DFT results

BaNiO3-type TiBaSe3 was studied in G₀W₀@r²SCAN, where its band narrowing at E_F from r2SCAN to G0W0 equals -20 %, its G0W0 occupied bandwidth (r2SCAN starting point) equals 5.46 eV and its G0W0 quasiparticle weight at the Fermi level (r2SCAN starting point) equals 0.661.

In4SbS8 (Cm, No. 8) was studied in G₀W₀@r²SCAN, where its band narrowing at E_F from r2SCAN to G0W0 equals -26 %, its G0W0 occupied bandwidth (r2SCAN starting point) equals 7.08 eV and its G0W0 quasiparticle weight at the Fermi level (r2SCAN starting point) equals 0.646.